Computed values

Ru4N (Pm-3m) by PBEsol => mean atomic volume 12.3 Å^3/atom
YInSc8Ga2N12 (C2/m) by r²SCAN => mean atomic volume 11.5 Å^3/atom